Computed values

At the MACE-MPA-0 (machine-learned potential) level, Ag4ScGaB2S8 (C2, #5) shows a VRH shear modulus G of 17.50 GPa, a polycrystalline Young's modulus (Hill) of 48.24 GPa, a VRH Poisson's ratio of 0.378, an aggregate compressional wave velocity VP of 4.553 km s⁻¹, a vt (polycrystal) of 2.016 km s⁻¹ and a Debye temperature from elastic wave velocities of 250.1 K.
According to r2SCAN meta-GGA, hexagonal PtSn has a cell length a of 4.142 Å, a c of 5.482 Å, a crystal density of 12.80 g/cc, a mean nearest-neighbour distance of 2.748 Å, a shortest Sn–neighbor distance in the first coordination shell of 2.756 Å and a distance from tin to the furthest atom in its first coordination sphere of 2.756 Å. Measurements on it find a = 4.1, c = 5.43 Å (NiAs type, composition may deviate from nominal) and a density of 13.18 g/cm³ (niggliite, nickeline group).
At the r2SCAN meta-GGA level, LiNbRhIn (F-43m, #216) shows an electron band mass of 0.32 m₀.
According to r2SCAN+rVV10, Mn2CN2O2 (C2/m, #12) has a net magnetization of 0.00 μB per atom.